Al[N(CH3)2]3 adsorbate on the Al-terminated Al3Ta(110) slab by rev-vdW-DF2 => nearest-neighbour Al_ads–Ta_surf distance 2.88 Å, shortest bond from adsorbate Al to surface Al 2.88 Å, nearest-neighbour N_ads–Al_surf distance 2.01 Å, max. Al-N bond length (adsorbate) 2.04 Å, max. C-N bond length (adsorbate) 1.48 Å